DFT results

| Compound | Symmetry | Functional | D_calc [g/cm³] | Mean nearest-neighbor separation [Å] | Lattice parameter a [Å] | c [Å] | Mean distance d_avg of the 6 nearest atoms from the Zn site [Å] |
|---|---|---|---|---|---|---|---|
| MgZnSSe | #160 | PBEsol | 4.639 | 2.585 | 3.706 | 18.12 | 2.587 |